With r²SCAN, we obtain for TlHf12C8Sb8 in R-3m, no. 166 a magnetic moment of 0.00 μB/atom.
Calculations on Ag4Mg3TeO8 in R-3m with HSE06 yield a calculated band gap with spin-orbit coupling of 1.68 eV.
With HSE06, we obtain for In4GeS4 in Pa-3, no. 205 a magnetic moment of 0.00 μB/atom.
Calculations on ZrHf2Se6 in P-3m1, no. 164 with r²SCAN+D4 yield a density of 6.42 g/cm³ and an energy above competing phases of 7 meV/atom.